When solid Sn(C6H10NS2)2(C4H9)2 (C6H10NS2 has SMILES S=C([S-])N1CCCCC1, C4H9 has SMILES [CH2-]CCC) (molecular crystal, space group C2/c, 2 formula units per primitive cell) is calculated with r2SCAN+rVV10//rev-vdW-DF2 (remark: the same calculation in rev-vdW-DF2 missed its lab check on differences between like compounds), the electronic sublimation energy (no vibrational corrections) is 185.7 kJ mol⁻¹ and the approximate solid-to-gas enthalpy change at 298 K (static energy change − 2RT) is 180.7 kJ mol⁻¹. When a free-standing ($\bar{2}$01) nanosheet of β-Ga$_2$O$_3$ (C2/m) containing 8 layers of cations (indexed on a 12.2 × 3.0 × 5.8 Å cell, bare) is calculated with r2SCAN+rVV10 (remark: not checked against measurements), the avg. bond length of surface O (CN = 3) is 1.89 Å, the average Bader charge of surface O_3c is -1.26 e, the avg. bond length of surface O (CN = 4) is 2.04 Å and the average Bader charge of surface O_4c is -1.31 e. When the Hf solute–vacancy exchange jump into a neighboring Ru site of Ru (P6$_3$/mmc) (2.64 Å jump with fractional vector 0.33, 0.67, 0.5) is calculated with r2SCAN + a wind-force scattering model (remark: this method missed its lab check; its sign is often wrong in transition metals), the electron-wind coefficient K = Z*$_{wind}$ ρ for current along the jump (negative for a push along the electron flow) is 85 uOhm cm, the wind-force parameter K = Z*$_w$ ρ for c-axis current (negative when the electron wind pushes the atom along the electron flow) is 76 uOhm cm and the electromigration wind-force coefficient K, Z*$_{wind}$·ρ, current ⊥ c (negative when the force is along the electron flow) is 100 uOhm cm. When HfNiGe (Pnma) (r2SCAN structure, axes b < a < c) is calculated with r²SCAN, the mean Fermi velocity v$_F$ is 2.99 ×10⁵ m/s. When a Zn atom (neighbours O at 1.94, 1.99, 2.04 and 2.35 Å; nearest metal Ga at 2.96 Å; 6.34 Å from the defect) at an O vacancy holding one H (charge 0; as H on metal; the missing O was bonded to 1 In, 2 Ga and 1 Zn; nearest metals Ga at 1.8 Å, In at 2.5 Å, Ga at 2.6 Å, Zn at 2.6 Å and Zn at 3.3 Å) in amorphous InGaZnO4 of low density (5.53 g/cm³) is calculated with LAK on r2SCAN geometries (remark: not checked against measurements; a learned potential made the glass; it may ionize in a larger cell; the isotropic part lacks core polarization; this form is never the stable one in HSE06), the ⁶⁷Zn isotropic hf coupling is 15.8 MHz, the ⁶⁷Zn hyperfine principal value (smallest in magnitude) is 15.5 MHz, the intermediate-magnitude principal value of the ⁶⁷Zn hyperfine tensor is 15.6 MHz and the principal ⁶⁷Zn HFCC (largest in magnitude) is 16.3 MHz. When the gas-phase ligand exchange Rh(hfac)(CO)2 + AlH3 → RhH(CO)2 + AlH2(hfac) (hfac: hexafluoroacetylacetonate) is calculated with transition-state theory with Eckart tunneling on PW6B95-D3(BJ)//ωB97X-D3(BJ) (remark: not checked against measurements; in ωB97M-V at 300 °C it's limited by collisions, so only an upper bound; overstated, as the saddle lies below the reactants; the pair may be trapped as a complex), the log10(k$_∞$/cm³ molecule⁻¹ s⁻¹) at 100 °C is -9.4, the log10(k$_∞$/cm³ molecule⁻¹ s⁻¹) at 200 °C is -9.3, the log10(k$_∞$/cm³ molecule⁻¹ s⁻¹) at 300 °C is -9.3 and the log10(k$_∞$/cm³ molecule⁻¹ s⁻¹) at 400 °C is -9.2. When Rh3Te2 (Cmcm) (r2SCAN structure, axes a < c < b) is calculated with r2SCAN + spin-orbit coupling + Boltzmann transport with a constant relaxation time (remark: the same calculation in r2SCAN missed its lab check on Hall coefficients for a constant mean free path; the mean Hall coefficient's sign depends on the scattering that is assumed; so anisotropic that a polycrystal's value can lie far from the mean), the normal Hall coefficient at 295 K (low field along a, negative for n-type conduction) is -3.44 ×10⁻¹⁰ m³/C, the low-field Hall coefficient R$_0$ for H ∥ b at T = 295 K is 4.77 ×10⁻¹⁰ m³/C, the 295 K low-field ordinary Hall coefficient (B along c, electrons negative, holes positive) is 2.43 ×10⁻¹⁰ m³/C and the ordinary ⟨R$_H$⟩ (295 K, B → 0, orientation average) is 1.25 ×10⁻¹⁰ m³/C. We ran DD-r2SCAN on a Rh interstitial in β-Si$_3$N$_4$ (net spin 1 μB at charge +2 and 2 μB at charge +1) (remark: a lower electronic state was found; such values missed their lab check) and found that its relaxation energy in charge state +2, from the equilibrium geometry of charge state +1 is 0.89 eV, its Huang-Rhys parameter for charge state +2, from the relaxed geometry of charge state +1 is 15, its effective mode energy in charge state +2, one-dimensional +2/+1 configuration coordinate is 53 meV, its relaxation energy in charge state +1, from the equilibrium geometry of charge state +2 is 1.01 eV, its Huang-Rhys parameter for charge state +1, from the relaxed geometry of charge state +2 is 17 and its effective mode energy in charge state +1, one-dimensional +2/+1 configuration coordinate is 51 meV. When AlHCl$_2$ on the Al-terminated (100) surface of RuAl is calculated with RPBE//rev-vdW-DF2 (remark: the same calculation in rev-vdW-DF2 missed its lab check on binding energies), the harmonic-oscillator adsorption free energy at 10 Pa, 200 °C is -0.48 eV, the harmonic-oscillator adsorption free energy at 10 Pa, 300 °C is -0.21 eV and the harmonic-oscillator adsorption free energy at 10 Pa, 400 °C is 0.06 eV. When Ni on Nb's site in Nb2N (P-31m) is calculated with r²SCAN (remark: not checked against measurements), the E$_{sol}$(Ni), μ_Ni = E$_{bulk}$(Ni), μ_Nb = E$_{bulk}$(Nb) is 2.44 eV. We ran PBE0-D3(BJ)/SMD//B3LYP-D4 on the aqueous cleavage of the Si-Si bond of SiH2(SiH3)-SiH3 (a cluster model of silicon) by water (helped by NH3) (3 further explicit waters, etchant at 1 mol/L, associative path) (remark: this method missed its lab check; the change with temperature is unreliable) and found that its log10 of the reaction rate per bond in 1/s from the Eyring equation at 80 °C with 1 M etchant is -0.7. We ran r2SCAN+rVV10 on wurtzite AlN with Hf on 18.8% of the cation sites and compensating vacancies on 6.25% of the cation sites (stress-free, one quasi-random Al36Hf9N48 cell, lowest unconstrained path found for polarization reversal in 48 formula units) (remark: not checked against measurements) and found that its energy barrier for polarization reversal is 53.1 meV per formula unit. When IrF$_3$* dissociation to IrF$_2$* + F* at the (111) surface of iridium is calculated with harmonic transition-state theory on rev-vdW-DF2 (remark: this method missed its lab check on barriers), the lg(k$_{fwd}$/s⁻¹) at 200 °C is 7.6, the lg(k$_{fwd}$/s⁻¹) at 300 °C is 8.6, the lg(k$_{fwd}$/s⁻¹) at 400 °C is 9.3 and the log10 of the reverse rate coefficient in s⁻¹ per surface site at 300 °C, for unit coverages of the reacting species is 9.4. We ran a collision-limit estimate on ωB97M(2)//PBE0-D3(BJ) on the gas-phase reaction [Sc(nPr)3]2 → 2 Sc(nPr)3 (remark: not checked against measurements) and found that its log10 of the upper-bound first-order rate constant (s⁻¹) in the high-pressure limit at 200 °C is -3.2, its log10 of the upper-bound first-order rate constant (s⁻¹) in the high-pressure limit at 300 °C is 0.8 and its log10 of the upper-bound first-order rate constant (s⁻¹) in the high-pressure limit at 400 °C is 3.5. When SiI$_2$CH$_2$CHCH$_2$(a) → SiICH$_2$CHCH$_2$(a) + I(a) on the Si-terminated (111) face of CoSi$_2$ is calculated with optB88-vdW//rev-vdW-DF2 (remark: the same calculation in rev-vdW-DF2 missed its lab check), the energy barrier for the surface reaction from the adsorbed initial state is 0.18 eV. We ran LAK with a full core hole on r2SCAN geometries on an O atom (neighbours Ga at 1.85 Å (which has 5 O), In at 2.07 Å (5 O), In at 2.09 Å (6 O)) in amorphous oxide of In and Ga in the atomic ratio 1:1 (defect-free, quenched sample 2, 1 eV broadening, energy scale calibrated to ZnO's measured peak) (remark: not checked against measurements; a learned potential made the glass) and found that its peak absorption cross section at the oxygen K edge (1st peak out of 4) is 0.96 Mb, its O K-edge absorption cross section at the 2nd of 4 peaks is 0.71 Mb, its oxygen K-edge X-ray absorption cross section at peak 3 of 4 is 0.74 Mb and its O K-edge NEXAFS peak height (absolute cross section, 4th of 4 peaks) is 0.48 Mb. We ran ωB97M-V//ωB97X-D3(BJ) on the gas-phase dissociative ionization e⁻ + AlMe(tBu) → AlMe + tBu⁺ + 2 e⁻ (remark: not checked against measurements) and found that its thermodynamic threshold (T = 0 K) is 7.81 eV. We ran spin-polarized r2SCAN+rVV10 on geometries relaxed without spin on ferroelectric orthorhombic (Pca2_1) Hf$_{0.5}$Zr$_{0.5}$O$_2$(111) sandwiched between short-circuited Cr(111) electrodes (6 cation planes thick, ordered alloy, bcc Cr strained to fit the film, abrupt single-domain model, polarization counted from cubic fluorite) (remark: the same calculation in HSE06 missed its lab check; the electrode is strained by up to 6.0%; sensitive to spin) and found that its electron SBH at the interface on the tail side of the polarization vector is 0.94 eV, its conduction-band offset from the electrode Fermi level (P toward the interface) is 1.48 eV, its hole injection barrier at the electrode from which the polarization points away is 3.66 eV and its hole Schottky barrier height with polarization pointing toward the interface is 3.13 eV. We ran r2SCAN-D4//ωB97X-D3(BJ) on dissociative ionization of gaseous GeH$_2$(C$_2$H$_4$) by electron impact to give GeH$_2$ + C$_2$H$_4$⁺ + 2 e⁻ (remark: not checked against measurements) and found that its thermodynamic threshold (T = 0 K) is 11.17 eV. When cleavage of free Sn(OH)$_3$⁺ into Sn(OH)$_2$ and OH with the charge remaining on Sn(OH)$_2$ is calculated with ωB97M-V//ωB97X-D3(BJ) (remark: not checked against measurements), the dissociation energy D_0 is 3.17 eV. When the rutile polymorph of TiO$_2$ ((100) film clamped to the lattice of RuO2, space group Pnn2, the ideal rutile cell's axes) is calculated with GGA-PBEsol (remark: the same calculation in PBEsol on the r2SCAN+rVV10 structure missed its lab check), the clamped-ion permittivity ε$_∞$,a is 7.41, the ε$_∞$ (E ∥ b) is 7.18 and the clamped-ion dielectric constant in the c direction is 7.61. When gaseous Si(nPr)F3⁺ (doublet, cation of: trifluoro(propyl)silane) is calculated with ωB97X-D3(BJ), the zero-point energy is 2.764 eV. We ran HSE on a K interstitial in tetragonal rutile SnO$_2$ (with the pure elements as reservoirs) (remark: a lower state may be missing; not checked against measurements) and found that its E$_{form}$ (E$_F$ at midgap) is 3.26 eV, its lowest-formation-energy charge state at midgap is 1 e and its formation energy in the +1 charge state with the Fermi level at the valence band maximum is 1.83 eV. When the reaction O-H* + MoCl5 → O-MoCl4* + HCl at a full inhibitor layer of methanethiol (bound by MeSH + OH* → CH3S* + H2O; 4.5 per nm²), less one molecule per cell, on OH-terminated amorphous Al$_2$O$_3$ (7.2 OH nm⁻²) (1.11 nm² cell, gas at 10 Pa) is calculated with transition-state theory on r2SCAN+rVV10 (remark: not checked against measurements; an unconfirmed saddle; one patch of a glass that a learned potential made; the slab has a lower form; with estimated vibrations), the log10 of the site-normalised net rate (s⁻¹) at 250 °C, parallel reactions not considered is -7.0, the log10 of the site-normalised net rate (s⁻¹) at 400 °C, parallel reactions not considered is -5.7 and the log10 of the site-normalised net rate (s⁻¹) at 550 °C, parallel reactions not considered is -5.1.